Within DFT (r2SCAN), the (11-21) surface of Y2ZrBi2Se (space group P63/mmc) is found to have an E_surf of 0.88 J m-2.